Computed values

Task: estimate the r²SCAN result for SrPdSn2 (space group Cmcm, no. 63).
Answer: Sr 4d PDOS at EF (states/eV/Sr atom) 0.34, Pd 4d PDOS at EF (states/eV/Pd atom) 0.23, Sn 5s PDOS at EF (states/eV/Sn atom) 0.051 and Sn 5p PDOS at EF (states/eV/Sn atom) 0.40